r²SCAN+rVV10 run on pristine Ru(0001) surface, reaction OMe* → O* + CH3* (ligand's decomposition on a metal; following MeOH → OMe* + H), 1.01 nm² surface cell finished: E_ZPE(TS) − E_ZPE(initial state) = -0.11 eV, zero-point energy correction to the reaction energy = -0.13 eV
HSE06 + Boltzmann transport with a constant mean free path run on Hf5CuPb3 (P6_3/mcm, hexagonal), DFT-r2SCAN optimised crystal structure (remark: the same calculation in r2SCAN missed its lab check; a component's sign depends on the scattering that is assumed; may not be converged; so anisotropic that a polycrystal's value can lie far from the mean) finished: ordinary R_H (B ∥ a, B → 0, 295 K) = -0.550 ×10⁻¹⁰ m³/C, 295 K low-field ordinary Hall coefficient (B along c, electrons negative, holes positive) = 0.419 ×10⁻¹⁰ m³/C, ordinary Hall effect (OHE) coefficient averaged over orientations at 295 K (weak field, negative for electrons) = -0.227 ×10⁻¹⁰ m³/C
optB88-vdW//rev-vdW-DF2 run on surface reaction CH3CHCH2* → CH2CHCH2* + H* on the Si-terminated IrSi(011) surface (axes b < a < c) (remark: not checked against measurements) finished: ΔE_rxn (species adsorbed separately) = -0.06 eV
DFT-LDA run on antipolar orthorhombic (Pbca) Hf0.5Zr0.5O2 with S on 3.12% of the anion sites, cell and ions relaxed to zero stress, single Hf16Zr16O62S2 SQS cell (remark: not checked against measurements) finished: theoretical electronic band gap (counting any defect levels) = 3.09 eV
CCSD(T)//ωB97X-D3(BJ) run on gaseous SiCl2Br2, name: dibromodichlorosilane (remark: not checked against measurements) finished: adiabatic electron affinity (EA_a) = 1.00 eV, vertical detachment energy (VDE) of the anion = 2.77 eV
r²SCAN+rVV10 run on Y–Sc co-doped polar o-phase ZrO2 (Pca2_1) with Y on 3.12% and Sc on 3.12% of cation sites, compensated by vacancies on 1.56% of O sites, zero stress, single Zr30YScO63 SQS, single domain, axis 1 ∥ long axis, axis 3 ∥ P (fluorite reference) (remark: not checked against measurements) finished: elastic constant C11 = 361 GPa, elastic constant C22 = 377 GPa, elastic constant C33 = 373 GPa, elastic constant C23 = 127 GPa, elastic constant C13 = 112 GPa, elastic constant C12 = 145 GPa
transition-state theory on optB88-vdW//r²SCAN+rVV10 run on pristine W(110), tetraisopropoxohafnium adsorbed on a full inhibitor layer of butanethiol (bound by BuSH → C4H9* + S* + ½ H2; 2.7 per nm²), less one molecule per cell,, 1.48 nm² supercell (remark: not checked against measurements; with estimated vibrations) finished: Arrhenius activation energy E_a,des for desorption of the intact molecule, T = 250 °C = 2.26 eV, common logarithm of k_des in s⁻¹ for the molecularly adsorbed species leaving intact at 150 °C = -4.3, common logarithm of k_des in s⁻¹ for the molecularly adsorbed species leaving intact at 250 °C = 0.9, common logarithm of k_des in s⁻¹ for the molecularly adsorbed species leaving intact at 350 °C = 4.4
ωB97M-V//ωB97X-D3(BJ) run on gas-phase dissociative electron attachment e⁻ + TiCp(NMe2) → Ti(NMe2)⁻ + Cp (remark: not checked against measurements) finished: 0 K thermochemical threshold energy = 3.60 eV
B2GP-PLYP-D3(BJ)//ωB97X-D3(BJ) run on gas-phase ion-pair process e⁻ + Fe(PF3)3 → Fe(PF3)2⁺ + PF3⁻ + e⁻ (remark: not checked against measurements; spin-contaminated) finished: 0 K thermochemical threshold energy = 8.19 eV
transition-state theory on ωB97M-V//r²SCAN+rVV10 run on dried a-SiO2 substrate with strained Si exposed at the surface and free OH at 1.4 groups/nm², reaction Ge2H6 → GeH3* + GeH3* (opening one of the surface's Si-O bonds), cell footprint 1.45 nm², gas pressure set to 10 Pa (remark: r2SCAN+rVV10 missed its lab check on sticking probabilities; one patch of a glass that a learned potential made; the product can fall back, so it assumes a further step that takes 1 s; the slab has a lower form; with estimated vibrations) finished: log10 of the site-normalised net rate (s⁻¹) at 150 °C, parallel reactions not considered = -11.7, log10 of the site-normalised net rate (s⁻¹) at 250 °C, parallel reactions not considered = -9.6, log10 of the site-normalised net rate (s⁻¹) at 350 °C, parallel reactions not considered = -8.5, log10 of the site-normalised net rate (s⁻¹) at 450 °C, parallel reactions not considered = -8.9
HSE06 on r²SCAN geometries run on low-density amorphous structure of InGaZnO4 at 4.75 grams per cubic centimetre, O atom (bonded to 1 Ga and 2 Zn; 3.89 Å from the defect) at interstitial H (charge -1; as a hydroxyl; nearest metals Ga at 2.4 Å, Ga at 2.5 Å, Zn at 2.5 Å, Zn at 3.2 Å and In at 3.4 Å) (remark: such values missed their lab check; a learned potential made the glass; metals trap two of the electrons, and in HSE06 such forms are almost never as stable as charge +1; includes a lasting rearrangement of the glass; the sign means little, as η is near 1) finished: electric quadrupole coupling constant C_Q of the O-17 nucleus = 3.86 MHz
optB88-vdW//r²SCAN+rVV10 run on NH2/OH/NH-terminated amorphous Si2N2O (1.7, 3.4 and 3.4 groups/nm², respectively), reaction N-H* + SiHCl3 → N-SiHCl2* + HCl, 1.18 nm² supercell (remark: r2SCAN+rVV10 missed its lab check on barriers; includes a surface proton's move; its edge-sharing tetrahedra may be unusually reactive; one patch of a glass that a learned potential made; the slab has a lower form) finished: E_a from the adsorbed state = 0.50 eV